Relaxed structures from a DFT study of MoO2Cl2 adsorbed on hydroxylated monoclinic ZrO2(-111), with 2.3 terminal OH, 2.3 bridging OH and 2.3 H2O per nm²

They can include metastable forms and reference structures, such as a clean host or a free molecule. Learned potentials proposed many of the starting structures, and made any amorphous part.

A slab (Cl2H24MoO86Zr36), relaxed in r2SCAN+rVV10 with the first 54 atoms held:
149
Lattice="11.9703 0 0 -4.9808 11.1149 0 0 0 32" pbc="T T F"
H 5.86 0.413 5.001
H 0.212 4.119 5
H 6.529 7.819 5
H 2.756 1.686 5.136
H 9.077 5.382 5.142
H 3.428 9.094 5.138
O 3.111 2.58 5.241
H 2.304 3.185 5.204
O -2.541 6.278 5.242
H 8.622 6.88 5.203
O 3.781 9.988 5.242
H 2.974 10.592 5.203
O 6.649 0.411 5.551
O 0.999 4.117 5.552
O 7.317 7.815 5.551
H 7.423 2.475 5.791
H 1.771 6.178 5.792
H -3.879 9.885 5.791
O 7.936 3.178 6.227
O 2.284 6.881 6.227
O -3.366 10.587 6.227
O 10.723 0.509 6.805
O 5.073 4.215 6.805
O -0.578 7.92 6.805
O 4.259 0.51 6.94
O -1.391 4.214 6.941
O 4.928 7.92 6.941
Zr 9.599 2.321 7.351
Zr 3.822 2.596 7.441
Zr 3.949 6.026 7.35
Zr -1.828 6.301 7.441
Zr -1.702 9.731 7.35
Zr 4.492 10.006 7.441
O 8.315 0.715 7.514
O 2.665 4.42 7.515
O -2.986 8.125 7.513
Zr 6.312 0.16 7.612
O 1.773 2 7.566
Zr 0.662 3.865 7.612
O 8.094 5.705 7.568
Zr 6.982 7.569 7.612
O 2.442 9.41 7.565
Zr 0.514 0.441 7.912
Zr 6.833 4.146 7.912
Zr 1.183 7.851 7.912
O 5.869 2.146 8.228
O 0.219 5.851 8.228
O 6.539 9.556 8.228
O -0.573 2.288 8.497
O 5.747 5.994 8.497
O 0.096 9.698 8.497
O 8.567 3.174 8.825
O 2.917 6.88 8.825
O -2.733 10.584 8.825
O 3.784 2.923 9.487
O -1.864 6.621 9.483
O 4.439 10.304 9.498
O 6.679 0.203 9.874
O 1.033 3.913 9.883
O 7.343 7.625 9.884
O 0.22 0.335 10.048
O 0.889 7.749 10.044
O 6.532 4.034 10.056
Zr 5.524 2.042 10.395
Zr -0.126 5.752 10.398
Zr 6.176 9.459 10.399
O 4.236 0.453 10.576
O -1.403 4.163 10.609
O 4.917 7.864 10.645
Zr 0.402 9.762 10.64
Zr -0.262 2.357 10.665
Zr 6.071 6.054 10.692
O 9.742 1.731 10.846
Zr 8.589 3.559 10.839
Zr -2.708 10.99 10.834
O 4.106 5.439 10.909
Zr 2.951 7.274 10.853
O -1.564 9.153 10.878
Zr 8.471 0.153 11.09
Zr 2.822 3.848 11.076
Zr -2.829 7.55 11.061
O 1.776 1.872 11.433
O 8.126 5.571 11.403
O 2.431 9.279 11.437
O 7.32 1.984 11.618
O 1.682 5.729 11.606
O -3.998 9.423 11.63
O 4.504 2.866 11.99
O -1.106 6.665 11.973
O 5.235 10.395 12
O -0.235 2.755 12.693
O 6.129 6.462 12.716
O 0.43 10.241 12.672
O 8.976 3.63 12.967
O -2.396 11.06 12.979
O 3.318 7.432 13.075
O 2.458 3.765 13.232
O -3.187 7.463 13.214
O 8.123 0.048 13.253
Zr 1.511 1.794 13.579
O 6.511 3.879 13.556
Zr 7.857 5.419 13.557
Zr 2.1 9.208 13.555
O 0.875 7.63 13.725
Zr 2.039 5.767 13.843
Zr -3.647 9.451 13.774
O 0.253 0.204 13.942
Zr 7.694 2.077 13.859
Zr 4.549 3.329 14.016
O 0.053 5.203 14.016
Zr -1.141 7.036 14.015
O 6.312 8.894 14.043
Zr 5.218 10.801 14.047
O 5.758 1.482 14.229
Zr -1.263 3.619 14.196
Zr -0.622 11.031 14.18
Zr 5.098 7.248 14.261
O 4.085 5.36 14.45
O 9.786 1.661 14.476
O -1.676 9.143 14.524
O 3.27 1.704 14.681
O -2.341 5.437 14.66
O 3.797 9.221 14.892
O 6.796 6.224 15.2
O 0.904 9.969 15.248
O 0.425 2.74 15.268
O 7.839 3.135 15.667
H 0.948 3.395 15.752
O 1.782 5.78 15.904
H 1.445 10.485 15.886
H 7.186 6.592 15.997
O -3.971 9.32 16.016
H 6.346 3.395 16.087
O 5.351 3.607 16.133
H 0.467 6.644 16.225
O -0.359 7.224 16.151
H -0.015 8.13 16.215
O 5.666 10.406 16.227
H 5.324 4.565 16.265
H 7.113 9.741 16.266
H 8.302 2.636 16.351
H 2.539 5.904 16.485
O 4.908 7.568 16.462
H 10.629 0.102 16.749
H -3.296 9.518 16.671
Cl 7.94 0.263 16.931
Mo 4.016 9.033 16.874
O 2.491 8.456 17.287
Cl 4.889 9.448 18.959

A slab (Cl2H24MoO86Zr36), relaxed in r2SCAN+rVV10 with the first 54 atoms held:
149
Lattice="11.9703 0 0 -4.9808 11.1149 0 0 0 32" pbc="T T F"
H 5.86 0.413 5.001
H 0.212 4.119 5
H 6.529 7.819 5
H 2.756 1.686 5.136
H 9.077 5.382 5.142
H 3.428 9.094 5.138
O 3.111 2.58 5.241
H 2.304 3.185 5.204
O -2.541 6.278 5.242
H 8.622 6.88 5.203
O 3.781 9.988 5.242
H 2.974 10.592 5.203
O 6.649 0.411 5.551
O 0.999 4.117 5.552
O 7.317 7.815 5.551
H 7.423 2.475 5.791
H 1.771 6.178 5.792
H -3.879 9.885 5.791
O 7.936 3.178 6.227
O 2.284 6.881 6.227
O -3.366 10.587 6.227
O 10.723 0.509 6.805
O 5.073 4.215 6.805
O -0.578 7.92 6.805
O 4.259 0.51 6.94
O -1.391 4.214 6.941
O 4.928 7.92 6.941
Zr 9.599 2.321 7.351
Zr 3.822 2.596 7.441
Zr 3.949 6.026 7.35
Zr -1.828 6.301 7.441
Zr -1.702 9.731 7.35
Zr 4.492 10.006 7.441
O 8.315 0.715 7.514
O 2.665 4.42 7.515
O -2.986 8.125 7.513
Zr 6.312 0.16 7.612
O 1.773 2 7.566
Zr 0.662 3.865 7.612
O 8.094 5.705 7.568
Zr 6.982 7.569 7.612
O 2.442 9.41 7.565
Zr 0.514 0.441 7.912
Zr 6.833 4.146 7.912
Zr 1.183 7.851 7.912
O 5.869 2.146 8.228
O 0.219 5.851 8.228
O 6.539 9.556 8.228
O -0.573 2.288 8.497
O 5.747 5.994 8.497
O 0.096 9.698 8.497
O 8.567 3.174 8.825
O 2.917 6.88 8.825
O -2.733 10.584 8.825
O 3.785 2.925 9.487
O -1.864 6.622 9.483
O 4.439 10.305 9.498
O 6.679 0.204 9.874
O 1.033 3.914 9.883
O 7.343 7.626 9.884
O 0.22 0.336 10.048
O 0.889 7.749 10.044
O 6.532 4.034 10.056
Zr 5.524 2.043 10.395
Zr -0.126 5.753 10.398
Zr 6.177 9.46 10.398
O 4.236 0.453 10.575
O -1.403 4.163 10.607
O 4.917 7.864 10.643
Zr 0.402 9.763 10.64
Zr -0.262 2.358 10.665
Zr 6.071 6.054 10.692
O 9.743 1.732 10.848
Zr 8.589 3.56 10.839
Zr -2.708 10.991 10.834
O 4.106 5.44 10.91
Zr 2.951 7.274 10.853
O -1.563 9.153 10.88
Zr 8.471 0.154 11.089
Zr 2.822 3.848 11.076
Zr -2.829 7.55 11.061
O 1.776 1.873 11.433
O 8.125 5.572 11.403
O 2.431 9.28 11.436
O 7.32 1.985 11.618
O 1.683 5.73 11.606
O -3.997 9.424 11.63
O 4.504 2.866 11.99
O -1.106 6.663 11.973
O 5.234 10.394 12
O -0.233 2.76 12.692
O 6.13 6.465 12.716
O 0.431 10.245 12.672
O 8.976 3.632 12.967
O -2.395 11.062 12.978
O 3.318 7.434 13.075
O 2.459 3.767 13.233
O -3.187 7.464 13.215
O 8.123 0.049 13.253
Zr 1.512 1.796 13.579
O 6.511 3.881 13.555
Zr 7.858 5.421 13.557
Zr 2.1 9.21 13.555
O 0.874 7.633 13.718
Zr 2.04 5.77 13.843
Zr -3.646 9.453 13.773
O 0.252 0.206 13.938
Zr 7.694 2.078 13.859
Zr 4.55 3.331 14.016
O 0.055 5.205 14.022
Zr -1.14 7.038 14.015
O 6.314 8.896 14.045
Zr 5.218 10.803 14.046
O 5.759 1.484 14.231
Zr -1.262 3.622 14.196
Zr -0.621 11.033 14.18
Zr 5.098 7.25 14.261
O 4.087 5.361 14.449
O 9.786 1.663 14.475
O -1.675 9.146 14.522
O 3.27 1.706 14.681
O -2.341 5.439 14.66
O 3.798 9.223 14.892
O 6.795 6.227 15.2
O 0.904 9.969 15.248
O 0.423 2.737 15.268
O 7.84 3.138 15.666
H 0.946 3.388 15.758
O 1.789 5.801 15.904
H 1.444 10.485 15.886
H 7.188 6.596 15.996
O -3.967 9.332 16.017
H 6.346 3.398 16.087
O 5.352 3.61 16.133
O -0.357 7.237 16.148
H 0.473 6.661 16.223
H -0.017 8.146 16.207
O 5.667 10.411 16.227
H 5.324 4.568 16.261
H 7.117 9.752 16.266
H 8.302 2.64 16.351
H 2.545 5.922 16.486
O 4.909 7.571 16.462
H 10.627 0.108 16.747
H -3.292 9.531 16.671
Cl 7.94 0.268 16.927
Mo 4.018 9.038 16.874
O 2.492 8.464 17.291
Cl 4.891 9.456 18.959

A slab (Cl2H24MoO86Zr36), relaxed in r2SCAN+rVV10 with the first 54 atoms held:
149
Lattice="11.9703 0 0 -4.9808 11.1149 0 0 0 32" pbc="T T F"
H 5.86 0.413 5.001
H 0.212 4.119 5
H 6.529 7.819 5
H 2.756 1.686 5.136
H 9.077 5.382 5.142
H 3.428 9.094 5.138
O 3.111 2.58 5.241
H 2.304 3.185 5.204
O -2.541 6.278 5.242
H 8.622 6.88 5.203
O 3.781 9.988 5.242
H 2.974 10.592 5.203
O 6.649 0.411 5.551
O 0.999 4.117 5.552
O 7.317 7.815 5.551
H 7.423 2.475 5.791
H 1.771 6.178 5.792
H -3.879 9.885 5.791
O 7.936 3.178 6.227
O 2.284 6.881 6.227
O -3.366 10.587 6.227
O 10.723 0.509 6.805
O 5.073 4.215 6.805
O -0.578 7.92 6.805
O 4.259 0.51 6.94
O -1.391 4.214 6.941
O 4.928 7.92 6.941
Zr 9.599 2.321 7.351
Zr 3.822 2.596 7.441
Zr 3.949 6.026 7.35
Zr -1.828 6.301 7.441
Zr -1.702 9.731 7.35
Zr 4.492 10.006 7.441
O 8.315 0.715 7.514
O 2.665 4.42 7.515
O -2.986 8.125 7.513
Zr 6.312 0.16 7.612
O 1.773 2 7.566
Zr 0.662 3.865 7.612
O 8.094 5.705 7.568
Zr 6.982 7.569 7.612
O 2.442 9.41 7.565
Zr 0.514 0.441 7.912
Zr 6.833 4.146 7.912
Zr 1.183 7.851 7.912
O 5.869 2.146 8.228
O 0.219 5.851 8.228
O 6.539 9.556 8.228
O -0.573 2.288 8.497
O 5.747 5.994 8.497
O 0.096 9.698 8.497
O 8.567 3.174 8.825
O 2.917 6.88 8.825
O -2.733 10.584 8.825
O 3.782 2.922 9.489
O -1.86 6.621 9.484
O 4.438 10.307 9.496
O 6.679 0.2 9.873
O 1.034 3.916 9.886
O 7.344 7.625 9.883
O 0.22 0.336 10.048
O 0.891 7.749 10.046
O 6.532 4.032 10.057
Zr 5.523 2.042 10.395
Zr -0.124 5.752 10.4
Zr 6.177 9.458 10.396
O 4.235 0.453 10.584
O -1.404 4.161 10.606
O 4.916 7.864 10.638
Zr 0.405 9.76 10.642
Zr -0.262 2.358 10.662
Zr 6.068 6.057 10.696
Zr 8.589 3.552 10.838
Zr -2.709 10.988 10.832
O 9.745 1.728 10.85
O 4.104 5.441 10.905
Zr 2.952 7.273 10.854
O -1.563 9.15 10.876
Zr 8.47 0.148 11.09
Zr 2.823 3.851 11.08
Zr -2.825 7.55 11.058
O 1.776 1.873 11.431
O 8.126 5.569 11.394
O 2.439 9.278 11.44
O 7.32 1.977 11.614
O 1.685 5.733 11.613
O -3.999 9.421 11.628
O 4.511 2.878 11.99
O -1.106 6.649 11.979
O 5.229 10.39 11.992
O -0.23 2.771 12.691
O 6.119 6.462 12.72
O 0.435 10.229 12.667
O 8.973 3.622 12.973
O -2.403 11.055 12.972
O 3.33 7.443 13.089
O 2.454 3.765 13.238
O -3.18 7.465 13.206
O 8.124 0.038 13.271
Zr 7.864 5.426 13.534
Zr 1.513 1.792 13.572
O 6.528 3.873 13.602
Zr 2.11 9.2 13.559
O 0.868 7.641 13.708
Zr -3.652 9.445 13.774
O 0.246 0.203 13.912
Zr 7.694 2.074 13.87
Zr 2.049 5.776 13.856
Zr 4.55 3.326 14.02
Zr -1.137 7.035 14.025
O 6.302 8.893 14.045
Zr 5.223 10.797 14.04
O 0.07 5.206 14.066
O 5.746 1.47 14.201
Zr -1.255 3.617 14.196
Zr -0.632 11.032 14.159
Zr 5.101 7.242 14.301
O 4.099 5.349 14.43
O 9.78 1.666 14.483
O -1.683 9.141 14.525
O 3.262 1.7 14.676
O -2.344 5.422 14.656
O 3.808 9.186 14.951
O 6.849 6.25 15.164
O 0.896 10.009 15.245
O 0.413 2.704 15.273
O 7.749 2.952 15.765
H 0.942 3.318 15.799
H 1.407 10.598 15.828
O 1.848 5.95 15.903
H 7.192 6.497 16.026
O -3.999 9.352 16.01
H 6.291 3.3 16.137
O -0.358 7.239 16.149
O 5.294 3.531 16.157
H 0.508 6.705 16.212
H -0.066 8.16 16.242
O 5.643 10.505 16.208
H 7.071 9.737 16.257
H 8.185 2.391 16.418
H 5.247 4.468 16.39
H 2.593 6.148 16.482
O 7.944 0.11 16.573
H 10.781 0.227 16.663
H -3.349 9.521 16.695
Cl 4.941 7.354 16.947
Mo 3.65 9.681 16.897
O 2.32 8.736 17.33
Cl 4.593 10.037 18.972

A slab (Cl2H24MoO86Zr36), relaxed in r2SCAN+rVV10 with the first 54 atoms held:
149
Lattice="11.9703 0 0 -4.9808 11.1149 0 0 0 32" pbc="T T F"
H 5.86 0.413 5.001
H 0.212 4.119 5
H 6.529 7.819 5
H 2.756 1.686 5.136
H 9.077 5.382 5.142
H 3.428 9.094 5.138
O 3.111 2.58 5.241
H 2.304 3.185 5.204
O -2.541 6.278 5.242
H 8.622 6.88 5.203
O 3.781 9.988 5.242
H 2.974 10.592 5.203
O 6.649 0.411 5.551
O 0.999 4.117 5.552
O 7.317 7.815 5.551
H 7.423 2.475 5.791
H 1.771 6.178 5.792
H -3.879 9.885 5.791
O 7.936 3.178 6.227
O 2.284 6.881 6.227
O -3.366 10.587 6.227
O 10.723 0.509 6.805
O 5.073 4.215 6.805
O -0.578 7.92 6.805
O 4.259 0.51 6.94
O -1.391 4.214 6.941
O 4.928 7.92 6.941
Zr 9.599 2.321 7.351
Zr 3.822 2.596 7.441
Zr 3.949 6.026 7.35
Zr -1.828 6.301 7.441
Zr -1.702 9.731 7.35
Zr 4.492 10.006 7.441
O 8.315 0.715 7.514
O 2.665 4.42 7.515
O -2.986 8.125 7.513
Zr 6.312 0.16 7.612
O 1.773 2 7.566
Zr 0.662 3.865 7.612
O 8.094 5.705 7.568
Zr 6.982 7.569 7.612
O 2.442 9.41 7.565
Zr 0.514 0.441 7.912
Zr 6.833 4.146 7.912
Zr 1.183 7.851 7.912
O 5.869 2.146 8.228
O 0.219 5.851 8.228
O 6.539 9.556 8.228
O -0.573 2.288 8.497
O 5.747 5.994 8.497
O 0.096 9.698 8.497
O 8.567 3.174 8.825
O 2.917 6.88 8.825
O -2.733 10.584 8.825
O 3.771 2.892 9.497
O -1.87 6.622 9.488
O 4.451 10.316 9.483
O 6.673 0.218 9.882
O 1.028 3.903 9.876
O 7.351 7.615 9.884
O 0.222 0.338 10.045
O 6.539 4.039 10.048
O 0.882 7.741 10.056
Zr 5.511 2.045 10.391
Zr -0.129 5.749 10.397
Zr 6.195 9.455 10.396
O 4.246 0.456 10.639
O -1.409 4.156 10.592
O 4.919 7.869 10.63
Zr -0.263 2.347 10.651
Zr 6.057 6.058 10.667
Zr 0.416 9.761 10.698
Zr 8.596 3.582 10.834
O 4.086 5.433 10.839
Zr 2.937 7.265 10.838
O 9.734 1.746 10.866
O -1.547 9.141 10.904
Zr -2.701 10.976 10.856
Zr 8.473 0.144 11.057
Zr 2.813 3.856 11.082
Zr -2.828 7.549 11.077
O 1.77 1.862 11.448
O 8.095 5.574 11.44
O 2.471 9.278 11.407
O 7.304 2.015 11.632
O 1.665 5.692 11.609
O -3.973 9.429 11.61
O 4.569 2.982 11.997
O -1.14 6.582 11.992
O 5.23 10.406 11.96
O -0.237 2.796 12.684
O 6.067 6.412 12.696
O 0.462 10.183 12.718
O 8.91 3.642 12.981
O 3.309 7.325 12.969
O -2.343 11.104 13.06
O 8.119 0.05 13.21
O 2.463 3.757 13.239
O -3.184 7.467 13.229
Zr 1.475 1.782 13.588
Zr 7.823 5.49 13.593
O 0.852 7.591 13.575
Zr 2.189 9.133 13.555
O 0.23 0.199 13.836
Zr 7.672 2.041 13.771
Zr 2.041 5.779 13.847
Zr -3.628 9.454 13.845
O 6.336 8.889 13.919
Zr 4.533 3.357 14.021
O 6.582 3.899 13.988
Zr -1.111 7.036 14.027
Zr 5.176 10.72 14.002
O 5.678 1.484 14.063
Zr -1.275 3.611 14.179
O 0.1 5.191 14.213
Zr 5.048 7.308 14.189
Zr -0.576 10.982 14.276
O 9.641 1.719 14.537
O 4.117 5.34 14.492
O -1.592 9.091 14.512
O -2.377 5.405 14.68
O 3.962 9.13 14.657
O 3.186 1.792 14.846
O 1.121 9.922 15.203
O 0.273 2.59 15.252
O 6.749 6.483 15.261
O 2.151 6.756 15.7
H 7.258 7.207 15.675
H 0.81 3.075 15.908
O -4.007 9.131 15.885
O 7.398 1.899 16.041
H 1.516 10.297 15.994
H 0.68 7.051 16.103
O -0.31 7.3 16.139
H -0.3 8.262 16.244
H 6.669 10.112 16.229
O 5.894 10.754 16.178
H 11.282 0.511 16.294
H 6.555 2.343 16.316
O 5.013 3.058 16.27
H 2.632 6.258 16.371
O 4.427 0.301 16.508
H -3.258 9.211 16.484
H 8.109 2.103 16.655
H 5.013 3.912 16.724
Mo 3.624 1.75 17.081
Cl 2.331 3.888 17.096
Cl 1.609 0.748 17.598
O 4.26 1.977 18.612

A slab (Cl2H24MoO86Zr36), relaxed in r2SCAN+rVV10 with the first 54 atoms held:
149
Lattice="11.9703 0 0 -4.9808 11.1149 0 0 0 32" pbc="T T F"
H 5.86 0.413 5.001
H 0.212 4.119 5
H 6.529 7.819 5
H 2.756 1.686 5.136
H 9.077 5.382 5.142
H 3.428 9.094 5.138
O 3.111 2.58 5.241
H 2.304 3.185 5.204
O -2.541 6.278 5.242
H 8.622 6.88 5.203
O 3.781 9.988 5.242
H 2.974 10.592 5.203
O 6.649 0.411 5.551
O 0.999 4.117 5.552
O 7.317 7.815 5.551
H 7.423 2.475 5.791
H 1.771 6.178 5.792
H -3.879 9.885 5.791
O 7.936 3.178 6.227
O 2.284 6.881 6.227
O -3.366 10.587 6.227
O 10.723 0.509 6.805
O 5.073 4.215 6.805
O -0.578 7.92 6.805
O 4.259 0.51 6.94
O -1.391 4.214 6.941
O 4.928 7.92 6.941
Zr 9.599 2.321 7.351
Zr 3.822 2.596 7.441
Zr 3.949 6.026 7.35
Zr -1.828 6.301 7.441
Zr -1.702 9.731 7.35
Zr 4.492 10.006 7.441
O 8.315 0.715 7.514
O 2.665 4.42 7.515
O -2.986 8.125 7.513
Zr 6.312 0.16 7.612
O 1.773 2 7.566
Zr 0.662 3.865 7.612
O 8.094 5.705 7.568
Zr 6.982 7.569 7.612
O 2.442 9.41 7.565
Zr 0.514 0.441 7.912
Zr 6.833 4.146 7.912
Zr 1.183 7.851 7.912
O 5.869 2.146 8.228
O 0.219 5.851 8.228
O 6.539 9.556 8.228
O -0.573 2.288 8.497
O 5.747 5.994 8.497
O 0.096 9.698 8.497
O 8.567 3.174 8.825
O 2.917 6.88 8.825
O -2.733 10.584 8.825
O 3.775 2.901 9.497
O -1.873 6.612 9.492
O 4.444 10.304 9.48
O 6.676 0.197 9.876
O 1.033 3.922 9.882
O 7.339 7.605 9.887
O 0.221 0.342 10.046
O 6.537 4.048 10.05
O 0.891 7.734 10.053
Zr 5.521 2.041 10.398
Zr -0.139 5.75 10.39
Zr 6.191 9.454 10.394
O 4.247 0.457 10.632
O -1.411 4.163 10.597
Zr -0.258 2.356 10.657
Zr 6.056 6.057 10.705
O 4.917 7.862 10.66
Zr 0.413 9.749 10.658
Zr 8.585 3.579 10.84
Zr -2.712 10.971 10.838
O 9.75 1.743 10.876
O 4.076 5.44 10.852
Zr 2.953 7.262 10.854
O -1.558 9.136 10.857
Zr 8.476 0.152 11.053
Zr 2.827 3.847 11.081
Zr -2.84 7.556 11.079
O 1.79 1.872 11.436
O 8.089 5.58 11.449
O 2.47 9.254 11.442
O 7.313 2.018 11.595
O -3.987 9.41 11.594
O 1.655 5.709 11.652
O 4.578 2.998 11.993
O -1.109 6.629 11.995
O 5.218 10.37 11.958
O -0.199 2.855 12.672
O 0.437 10.14 12.665
O 6.033 6.381 12.758
O 8.909 3.639 12.985
O -2.368 11.029 12.974
O 3.315 7.288 13.077
O 8.124 0.077 13.175
O 2.503 3.777 13.245
O -3.194 7.476 13.232
Zr 1.502 1.761 13.566
Zr 7.803 5.467 13.604
Zr 2.175 9.178 13.574
O 0.205 0.238 13.666
Zr 7.678 2.025 13.825
Zr 2.001 5.756 13.807
O 0.885 7.613 13.777
Zr -3.606 9.485 13.841
O 5.67 1.433 13.891
O 6.58 3.854 14.025
Zr -1.145 7.029 14.018
Zr 5.185 10.787 13.992
Zr 4.548 3.228 14.05
O 6.378 8.942 14.066
Zr -1.272 3.608 14.163
O 0.088 5.203 14.175
Zr -0.606 10.973 14.151
Zr 5.101 7.411 14.315
O 9.722 1.741 14.503
O -1.559 9.061 14.473
O 3.94 9.225 14.617
O 3.261 1.67 14.66
O -2.364 5.394 14.669
O 3.996 5.265 14.81
O 6.825 6.448 15.217
O 1.055 10.1 15.249
O 0.365 2.615 15.27
H 1.597 10.813 15.658
O 7.368 1.395 15.831
O -3.667 10.098 15.822
H 0.928 3.086 15.902
O 1.884 6.225 15.973
H 6.71 6.077 16.11
O 5.941 11.003 16.134
H 11.12 0.835 16.185
H 6.045 2.151 16.191
O 5.235 2.756 16.228
O -0.532 7.303 16.241
H 6.861 10.573 16.18
O 4.405 7.226 16.345
H -0.265 8.235 16.257
H 8.122 1.395 16.427
H 0.302 6.809 16.385
H -3.112 9.662 16.472
H 5.547 3.534 16.758
Mo 3.416 5.832 16.777
H 3.615 3.237 16.949
O 2.988 3.982 16.956
Cl 5.662 5.138 17.835
Cl 2.727 6.484 18.851
